{"formula": "3R graphite (carbon)", "xc": "r²SCAN+rVV10", "high-frequency edge of the phonon DOS [1/cm]": 1629, "phonon band center [1/cm]": 938, "ΘD from the first moment of the phonon DOS [K]": 1800, "largest phonon band gap [1/cm]": 0, "phonon zero-point energy EZP [meV atom⁻¹]": 174.5, "constant-volume specific heat capacity at 298 K [kJ/(kg K)]": 0.698, "experiment": "C (diamond, Fd-3m): Debye temperature = 1860 K (approximate value)"}